* TaCp adsorbed on Si-terminated TaSi2(10-12) precovered with 15.7 Si per nm², 1.53 nm² cell: rev-vdW-DF2 (remark: the layer has a lower arrangement that the search missed; the layer is metastable) net Bader charge on the adsorbate 0.81 e, work function change on adsorption -0.39 eV, highest harmonic wavenumber of the adsorbate 3150 cm-1
* amorphous In-Ga-Zn oxide (In:Ga:Zn = 3:2:1), O atom (bonded to 2 In and 1 Ga; 2.67 Å from the defect) at an O vacancy with two H 2.1 and 4.1 Å away (charge +2; as one H on metal and a hydroxyl; the missing O was bonded to 1 In and 2 Ga; the metals nearest to the vacant site are Ga at 2.4 Å, In at 2.5 Å, Ga at 2.6 Å, In at 3.2 Å and In at 3.3 Å): r2SCAN (remark: not checked against measurements; a learned potential made the glass; without the cell's charged background, about 0.2 eV higher per unit of positive charge; with the core hole its sign may differ) initial-state O 1s binding-energy shift (relative to its element's mean in the defect-free film) -0.41 eV, initial-state O 1s binding-energy shift (relative to the same atom without the defect) -0.05 eV
* gaseous Ir(hfac), name: (hexafluoroacetylacetonato)iridium: G0W0@ωB97X-D3(BJ)//ωB97X-D3(BJ) (remark: not checked against measurements) binding energy of occupied level 1 (counted from the highest, with levels of like energy grouped) 7.8 eV, binding energy of occupied level 2 (counted from the highest, with levels of like energy grouped) 8.1 eV, binding energy of occupied level 3 (counted from the highest, with levels of like energy grouped) 8.3 eV, binding energy of occupied level 4 (counted from the highest, with levels of like energy grouped) 9.1 eV, binding energy of occupied level 5 (counted from the highest, with levels of like energy grouped) 10.6 eV, binding energy of occupied level 6 (counted from the highest, with levels of like energy grouped) 12.8 eV
* interstitial H at the (100) twin boundary in monoclinic HfO2, q = +1, areal solute density of 1 per 1.10 nm²: r2SCAN (remark: not checked against measurements; no finite-size charge correction) segregation energy from an interstitial site in bulk HfO2 (negative if bound) (most stable site) -0.03 eV
* bare GaAs(110), neutral Se atom on As's site, periodic surface cell, 1.35 nm²: rev-vdW-DF2//r²SCAN+rVV10 (remark: r2SCAN+rVV10 missed its lab check; may include the trapping of the dopant's carrier) segregation energy from the sixth atomic layer to the top atomic layer (negative if favourable) -0.78 eV, segregation energy from the sixth atomic layer to the second atomic layer (negative if favourable) -0.36 eV, segregation energy from the sixth atomic layer to the third atomic layer (negative if favourable) -0.24 eV, segregation energy from the sixth atomic layer to the fourth atomic layer (negative if favourable) -0.18 eV
* non-crystalline In–Ga–Zn oxide with [In]:[Ga]:[Zn] = 1:2:1, O atom (bonded to 2 Ga and 1 Zn; 3.24 Å from the defect) at interstitial H (charge -1; as H on metal; nearest metals Zn at 1.6 Å, Ga at 1.9 Å, Ga at 3.0 Å, Ga at 3.1 Å and Ga at 3.2 Å): HSE06 on r²SCAN geometries (remark: such values missed their lab check; a learned potential made the glass; usually not the lowest form at this charge) quadrupole coupling C_Q of ¹⁷O 5.32 MHz
* amorphous In-Ga-Zn oxide (In:Ga:Zn = 2:1:3), In atom (bonded to 5 O; 2.29 Å from the defect) at an O vacancy (charge +2; the missing O was bonded to 3 In and 1 Zn; nearest metals In at 2.3 Å, In at 2.3 Å, In at 2.4 Å, Zn at 2.8 Å and Zn at 3.3 Å): r2SCAN (remark: such values missed their lab check, which had only other elements; a learned potential made the glass) quadrupole coupling C_Q of ¹¹⁵In 277 MHz, field-gradient asymmetry η 0.34
* B₂Hf (P6/mmm), AlB₂-type phase, under pure shear stress on (0001) along [11̄00]: r2SCAN (remark: not checked against measurements; in r2SCAN an instability sets in before the peak) engineering shear strain at the peak stress 28 %
* amorphous In-Ga-Zn oxide (In:Ga:Zn = 2:3:1), O atom (bonded to 2 Ga and 1 Zn; 3.03 Å from the defect) at an O vacancy with one H 6.0 Å away (charge -1; as H on metal; the missing O was bonded to 1 In and 2 Ga; the metals nearest to the vacant site are In at 2.0 Å, Zn at 2.3 Å, Ga at 2.5 Å, Ga at 3.0 Å and In at 3.1 Å): r2SCAN (remark: such values missed their lab check; a learned potential made the glass; it may ionize in a larger cell; metals trap two of the electrons, and in HSE06 such forms are almost never as stable as charge +1) quadrupole coupling C_Q of ¹⁷O 4.77 MHz, field-gradient asymmetry η 0.19
* monoclinic ZrO2 (P21/c), La on Zr's site next to Si on Zr's site, in its lowest form at each charge: DD-r²SCAN (remark: not checked against measurements) lowest principal value of the elastic dipole (positive if it expands the crystal) (charge -1, Fermi level at the valence band top) -0.3 eV, middle principal value of the elastic dipole (positive if it expands the crystal) (charge -1, Fermi level at the valence band top) 19.1 eV, highest principal value of the elastic dipole (positive if it expands the crystal) (charge -1, Fermi level at the valence band top) 22.2 eV
* IrO2 (P42/mnm), Bi migration by the vacancy mechanism, on Ir's site, paired with a vacancy of Ir: optB86b-vdW on r²SCAN geometries (remark: the same calculation in r2SCAN missed its lab check) activation energy of diffusion at a fixed vacancy concentration 4.08 eV
* Hf(cyclo[C(CH2)CHCHCHCH])(MeCp) adsorbed on Hf/N-terminated HfN(100): rev-vdW-DF2 (remark: an adsorbate's ring lies on the surface, and has nearly left its metal) shortest bond from adsorbate Hf to surface N 2.12 Å, shortest bond from adsorbate Hf to surface Hf 3.09 Å, shortest bond from adsorbate C to surface Hf 2.50 Å, longest Hf-C bond length within the adsorbate 2.56 Å, Hf-H bond length within the adsorbate 2.27 Å, longest C-C bond length within the adsorbate 1.50 Å
* rutile TiO₂, clean (110) surface, ordered monolayer of the carboxylic acid C12H22O2 (R-COOH → RCOO* + H*, R = undec-10-enyl, H* on a surface anion), 3.49 × 10¹⁴ molecules/cm², 2 per cell: rev-vdW-DF2 (remark: sensitive to the slab's thickness; protons moved, so the layer isn't quite the equation's product) number of gauche bonds in the tails 0 per cell, mean number of bonds to the surface 1.5 per molecule, mean bond length from the molecule's O to the surface's Ti 2.10 Å
* Mo3Al (Pm-3n), Mn migration by the vacancy mechanism, on Mo's site, paired with a vacancy of Mo: PBEsol on r²SCAN geometries (remark: the same calculation in r2SCAN missed its lab check; an upper bound) activation energy of diffusion at a fixed vacancy concentration 2.99 eV
* initial complex formed between VOCl₃ and N₂H₄ in the gas phase before protolytic cleavage to VO(NH₂NH)Cl₂ and HCl, multiplicity = 1: ωB97X-D3(BJ) H-Cl distance (bond that the reaction forms) 2.52 Å, H-Cl Mayer bond order (bond that the reaction forms) 0.04
* wurtzite AlN (P6₃mc), point defect Ir_Al, μ_tot(q = +2) = 0 μB, μ_tot(q = +1) = 1 μB: HISS + one-dimensional multiphonon theory with HSE06 coupling (remark: other routes probably dominate; such values missed their lab check badly, and real capture can be far faster) direct multiphonon capture cross-section at 300 K (hole capture at charge +1) 2.7e-24 cm²
* a-GaZnO (Ga:Zn = 5:1), Zn atom (bonded to 5 O; 3.09 Å from the defect) at interstitial H (charge +1; as a hydroxyl; nearest metals Ga at 2.5 Å, Ga at 2.5 Å, Ga at 2.8 Å, Zn at 3.1 Å and Zn at 3.3 Å): r2SCAN (remark: not checked against measurements; a learned potential made the glass; without the cell's charged background, about 0.2 eV higher per unit of positive charge; with the core hole its sign may differ) initial-state Zn 1s binding-energy shift (relative to its element's mean in the defect-free film) 0.11 eV, initial-state Zn 1s binding-energy shift (relative to the same atom without the defect) 0.17 eV
* Si DB backed by three N atoms near the interface of Si₃N₄ with the polar faces of Al₀.₂₅Ga₀.₇₅N, 1.0 Å into the amorphous Si3N4 from interface 2, the N face, (000-1), of Al0.25Ga0.75N against Si3N4, total charge 0, reaction: Si-H + H2O → Si-OH + H2: r2SCAN (remark: one path at one site in one model; only H's modes are counted; not checked against measurements) zero-point correction to the forward barrier (with hydrogen) -0.168 eV, zero-point correction to the forward barrier (with deuterium) -0.119 eV, zero-point correction to the reverse barrier (with hydrogen) -0.044 eV, zero-point correction to the reverse barrier (with deuterium) -0.031 eV, zero-point correction to the reaction energy (with hydrogen) -0.123 eV, zero-point correction to the reaction energy (with deuterium) -0.087 eV
* Si dangling bond (backed by one Ge, one O and one Si) with Sb in place of the Si near the interface of SiO2 on Si0.5Ge0.5(001) strained to Si, at a depth of 0.7 Å in the Si₀.₅Ge₀.₅ from interface 2: HSE06 (remark: one site in one model) net spin moment (charge state -1) 1 μB, length of the Sb atom's shortest bond, to Si (charge state -1) 2.535 Å, intrinsic atomic orbital (IAO) charge of the Sb atom (charge state -1) 0.19 e, largest Hirshfeld spin of one atom, on Sb (charge state -1) 0.52 μB
* a regular Ga-O bond near the interface of amorphous SiO2 on β-Ga2O3(-201), 0.0 Å into the β-Ga2O3 from interface 1, total charge 0, reaction: Ga-O + HCl → Ga-Cl + H-O: r²SCAN+rVV10 + transition-state theory with a kT/h prefactor (remark: one path at one site in one model; the bonds that change differ from those named; not checked against measurements) log10 of the zero-point-corrected forward rate per second (at 125 °C) -3.8, log10 of the zero-point-corrected forward rate per second (at 400 °C) 3.3, log10 of the zero-point-corrected reverse rate per second (at 125 °C) -4.9, log10 of the zero-point-corrected reverse rate per second (at 400 °C) 2.6
* reaction Ir(MeCp)(chd)* → Ir(MeCp)* + chd* on Ir(211) precovered with 7.7 O per nm², 1.82 nm² cell, chd: 1,3-cyclohexadiene: harmonic transition-state theory on optB88-vdW//rev-vdW-DF2 (remark: the same calculation in rev-vdW-DF2 missed its lab check on clean surfaces' barriers; the barrier may be far too high, as the path may not begin at the reactant's lowest pose; any barrier to entering the layer is left out; DFT didn't follow the whole path; may be too fast, as any rise to the separated fragments isn't counted) log10 of the reaction probability per collision from the gas (300 °C, if the layer doesn't block it) 0.0
* Sr-doped polar orthorhombic Hf₀.₅Zr₀.₅O₂ (Pca2₁) with Sr on 3.12% of cation sites and charge-compensating vacancies on 1.56% of O sites, epitaxial constraint: polar phase (111), biaxial strain +2%, orientation of lowest energy for this phase, 1 SQS, Zr₁₆Hf₁₅SrO₆₃: LDA (remark: not checked against measurements) shortest edge of the pseudocubic cell 5.046 Å, middle edge of the pseudocubic cell 5.069 Å, longest edge of the pseudocubic cell 5.246 Å
* ordered Hf₀.₅Zr₀.₅O₂ (Pc), W_Hf-Oᵢ associate, polar orthorhombic phase, Hf and Zr in alternate (001) planes, charge -1, spin 1/2, about C1 symmetry, nucleus: Zr with 7 O at 2.05 to 2.28 Å, 3.48 Å from the atom with the most spin: DD-PBE0 on HSE06 geometries net spin on the atom (in its Voronoi cell) 0.009 electrons
* interstitial hydrogen near the interface between amorphous ZrO₂ and the underlying amorphous Al₂O₃, host a-Al₂O₃, depth from interface 2: 1.4 Å, bonded neighbors: 1 O at q = +1, 1 Zr at q = -1, Fermi level: VBM of a-ZrO₂, reservoir: H₂ molecules: HSE06 (remark: one site in one model; the H stays a proton, with its electrons on the stack's own atoms; not checked against measurements) formation energy (charge 0) 1.31 eV